DFT results

## H/Ge(110) (H-capped everywhere but the reacting site), band of the Ge-H stretch of GeH bonded to three Ge (one mode per cell) beside the reacting site before the step SiH3CH3(g) → SiH2CH3* + H* (at two bonded surface atoms (bare Ge and bare Ge)), 1.4 nm² supercell
r2SCAN+rVV10 results
harmonic frequency: 2020 cm-1
ν_anh (Morse estimate): 1939 cm-1
harmonic wavenumber after deuteration (H → D): 1438 cm-1

## Al2O3 on Si(001), Si atom (bonded to 1 P at 2.29 Å and 3 Si at 2.36 to 2.44 Å; bonded to the added P; 1.7 Å into the Si from the interface) at a Si dangling bond (backed by three Si) with P in place of the Si (charge 0; 0.7 Å into the Si from the interface) in a stack
PBEsol ΔSCF on HSE06 geometries results
remark: atoms' shifts narrowly missed their lab check; one small model of the interface; the frozen core made Si's shifts 12% too large in test molecules
Si 2p binding energy shift with respect to the same atom without the defect: 0.47 eV
initial-state contribution to the Si 2p core-level shift relative to the same atom without the defect: 0.50 eV
final-state component of the Si 2p CLS vs. the same atom in the defect-free cell: -0.03 eV

## OH-terminated amorphous InGaZnO4 (6.9 OH nm⁻²), band of the Hf-O stretch of OH bonded to Hf and In (one mode per cell) at the reacting site before the step O-HfCl3* + H2O → O-HfCl2(OH)* + HCl (earlier: HfCl4 binds at O-H and loses Cl as HCl), 1.2 nm² supercell
r2SCAN+rVV10 results
remark: not checked against measurements; one small patch, and a learned potential made the glass; other bonds also changed, which the equation doesn't show
per-cell infrared absorption intensity for light polarized normal to the surface: 1.3 km/mol

## bare, unpassivated (001) surface of the monoclinic polymorph of HfO2, Al atom (bonded to 2 C and Cl, and to O of the surface) of intact adsorbed AlMe2Cl, adsorbate coverage of 0.95 per nm²
HSE06 ΔSCF on r2SCAN+rVV10 geometries results
remark: its lab check passed, but had no case like this; the surface is metastable, as it has a lower form; its calibration, in a metal, may not carry over; a bond of the surface opens
BE(Al 2p3/2) relative to E_vac of the surface prior to adsorption (single-line experimental calibration): 78.56 eV